DFT results

* Al1 Pd6 Sb2 in P-62m, no. 189: r2SCAN states at the Fermi level 0.18 per eV per atom